Crystal, System, Method, Remark, Result
"Si-Cl bond breaking on halogen-etched silicon with H2O as the attacking species (Si(SiH3)3-Cl cluster, aq.)", "2 further explicit waters, in pure water, associative path", LC-ωPBE-D3(BJ)/SMD//B3LYP-D4, this method missed its lab check, "ΔG‡(25 °C, largest rise from reactants or any earlier minimum) 33.1 kJ mol⁻¹; log₁₀(k_TST/s⁻¹) per bond (pure H₂O, 25 °C) 7.0"
aqueous H3PO4 attack breaking the Si-O bond of Si(C6H5)(OH)2-OSiH3 (cluster model of a low-k dielectric film or a silane monolayer), "3 further explicit waters, etchant at 1 mol/L, associative path", r2SCAN-D4/SMD//B3LYP-D4, this method missed its lab check, "ΔG‡(25 °C, largest rise from reactants or any earlier minimum) 66.1 kJ mol⁻¹; log10 of the per-bond transition state theory rate in s⁻¹ at 25 °C in 1 M etchant 1.2"
the aqueous oxidation of the Si-As bond of SiH2(OH)-AsH2 (a cluster model of arsenic-doped silicon) by H2SO5, "3 further explicit waters, etchant at 1 mol/L, its parts already together, multistep oxidation", PBE0-D3(BJ)/SMD//B3LYP-D4, "this method missed its lab check; B3LYP-D4 and ωB97M-V disagree, so the saddle may be misplaced", "ΔG‡(25 °C, largest rise from reactants or any earlier minimum) 63.3 kJ mol⁻¹; per-bond log10 TST rate (rate in s⁻¹) for 1 M preassociated etchant at T = 25 °C 1.7"
"GeH2(OH)-GeH3 + HF + H3O⁺ in water, Ge-Ge bond cleavage (cluster model of germanium)", "3 further explicit waters, etchant at 1 mol/L, its parts already together, direct path with no adduct", LC-ωPBE-D3(BJ)/SMD//B3LYP-D4, this method missed its lab check; ωB97M-V's barriers for Ge and SiGe are far above those from measured etch rates, "ΔG‡(25 °C, largest rise from reactants or any earlier minimum) 169.5 kJ mol⁻¹; per-bond log10 TST rate (rate in s⁻¹) for 1 M preassociated etchant at T = 25 °C -16.9"
aqueous Si-N scission with OH⁻ as the etching species (SiF3-NHCH3 cluster for SiCN), "3 further explicit waters, etchant at 1 mol/L, a second alternative to the lowest path found, associative path", ωB97M-V/SMD//B3LYP-D4, this method missed its lab check; ωB97M-V's Si-N barriers are far below those from measured etch rates, "ΔG‡(25 °C, largest rise from reactants or any earlier minimum) 41.4 kJ mol⁻¹"
aqueous-phase Si–O bond-breaking reaction between H3PO4 and Si(OH)3-OH, "no further explicit waters, etchant at 1 mol/L, associative path", ωB97M-V/C-PCM//B3LYP-D4, this method missed its lab check, "ΔG‡(25 °C, largest rise from reactants or any earlier minimum) 59.6 kJ mol⁻¹; log10 of the per-bond transition state theory rate in s⁻¹ at 25 °C in 1 M etchant 2.4"
"edge-site SiH(OH)-Si bond of a Si10 cluster model of H-terminated Si(100), oxidized in water by a CH3CO3H + HF mixture", "3 further explicit waters, etchant at 1 mol/L, its parts already together, multistep oxidation", PBE0-D3(BJ)/SMD//B3LYP-D4, this method missed its lab check, "ΔG‡(25 °C, largest rise from reactants or any earlier minimum) 70.9 kJ mol⁻¹; per-bond log10 TST rate (rate in s⁻¹) for 1 M preassociated etchant at T = 25 °C 0.4"
the aqueous cleavage of the Si-O bond of Si(CH3)F2-OSiH3 (a cluster model of a low-k organosilicate) by acid hydrolysis with H3O⁺, "3 further explicit waters, etchant at 1 mol/L, a second alternative to the lowest path found, associative path", ωB97M-V/C-PCM//B3LYP-D4, "this method missed its lab check; probably too high, as the hydronium must stay beside the bond", "ΔG‡(25 °C, largest rise from reactants or any earlier minimum) 111.3 kJ mol⁻¹"
"peracetic-acid oxidation of the Si-C linkage in SiF3-CH2SiH3, a molecular model of SiC or SiCO, in aqueous solution", "3 further explicit waters, etchant at 1 mol/L, multistep oxidation", r2SCAN-D4/SMD//B3LYP-D4, this method missed its lab check, "ΔG‡(25 °C, largest rise from reactants or any earlier minimum) 74.7 kJ mol⁻¹; log10 of the per-bond transition state theory rate in s⁻¹ at 25 °C in 1 M etchant -0.3"
aqueous Si-Ge scission with OH⁻ as the etching species (SiH2(GeH3)-GeH3 cluster for SiGe), "6 further explicit waters, etchant at 1 mol/L, associative path", LC-ωPBE-D3(BJ)/SMD//B3LYP-D4, this method missed its lab check; ωB97M-V's barriers for Ge and SiGe are far above those from measured etch rates, "ΔG‡(25 °C, largest rise from reactants or any earlier minimum) 69.9 kJ mol⁻¹; log10 of the per-bond transition state theory rate in s⁻¹ at 25 °C in 1 M etchant 0.6"
aqueous Ti-O scission with OH⁻ as the etching species (Ti(OH)F2-OTi(OH)3 cluster for TiO2), "3 further explicit waters, etchant at 1 mol/L, hydrolysis", r2SCAN-D4/SMD//B3LYP-D4, "this method missed its lab check; the metal has fewer neighbors than in many solids, so may react far more easily than its film; the metal may hold too few waters; ωB97M-V's barriers on metals are below measured ones; forms with a further bridge, which can be much lower, were left out", "ΔG‡(25 °C, largest rise from reactants or any earlier minimum) 43.5 kJ mol⁻¹; log10 of the per-bond transition state theory rate in s⁻¹ at 25 °C in 1 M etchant 5.2"
aqueous reaction in which the ClO⁻ anion oxidizes the germanium–silicon bond of the SiGe model cluster Ge(SiH3)3-SiH3, "3 further explicit waters, etchant at 1 mol/L, multistep oxidation", ωB97M-V/C-PCM//B3LYP-D4, "this method missed its lab check; only the oxidant's O transfer was searched, and its Cl transfer may be much faster; ωB97M-V's barriers for Ge and SiGe are far above those from measured etch rates", "ΔG‡(25 °C, largest rise from reactants or any earlier minimum) 50.1 kJ mol⁻¹; log10 of the per-bond transition state theory rate in s⁻¹ at 25 °C in 1 M etchant 4.0"
Ge-O bond cleavage of GeH3-OH by aqueous OH⁻, "3 further explicit waters, etchant at 1 mol/L, associative path", LC-ωPBE-D3(BJ)/SMD//B3LYP-D4, this method missed its lab check, "ΔG‡(25 °C, largest rise from reactants or any earlier minimum) 43.4 kJ mol⁻¹; log10 of the per-bond transition state theory rate in s⁻¹ at 25 °C in 1 M etchant 5.2"
Ge-O bond breaking by HF(aq) plus H3O⁺(aq) in GeO2 modeled as a Ge(OGeH3)2(OH)-OGeH3 cluster, "3 further explicit waters, etchant at 1 mol/L, its parts already together, associative path", ωB97M-V/C-PCM//B3LYP-D4, this method missed its lab check, "ΔG‡(25 °C, largest rise from reactants or any earlier minimum) 34.9 kJ mol⁻¹; per-bond log10 TST rate (rate in s⁻¹) for 1 M preassociated etchant at T = 25 °C 6.7"
aqueous-phase scission of the silicon–oxygen bond in Si(GeH3)3-OH (a molecular model for SiGe) by the F⁻ ion, "3 further explicit waters, etchant at 1 mol/L, associative path", ωB97M-V/C-PCM//B3LYP-D4, this method missed its lab check, "ΔG‡(25 °C, largest rise from reactants or any earlier minimum) 81.1 kJ mol⁻¹; log10 of the per-bond transition state theory rate in s⁻¹ at 25 °C in 1 M etchant -1.4"
aqueous Si-O scission with HF2⁻ as the etching species (SiF3-OSiH3 cluster for SiO2), "3 further explicit waters, etchant at 1 mol/L, associative path", PBE0-D3(BJ)/SMD//B3LYP-D4, this method missed its lab check, "ΔG‡(25 °C, largest rise from reactants or any earlier minimum) 25.5 kJ mol⁻¹; log10 of the per-bond transition state theory rate in s⁻¹ at 25 °C in 1 M etchant 8.3"